aqueous-phase [ZnF2(H2O)4], octahedral, singlet by B3LYP-D4/C-PCM with no outer waters => interatomic distance between bonded zinc and fluorine atoms 1.942 Å, minimum Zn–O(H2O) bond distance 2.219 Å, greatest zinc–oxygen bond length to an aqua ligand 2.233 Å